DFT results

- perovskite cell of 8 SrTiO$_{3}$ units with 1 of its strontium atoms replaced by magnesium, stress-free, space group Amm2, pseudocubic axes a ≤ b ≤ c: PBEsol on r²SCAN+rVV10 geometries (remark: this method missed its lab check) optical permittivity along a 6.04, optical permittivity along b 5.67, optical permittivity along c 5.67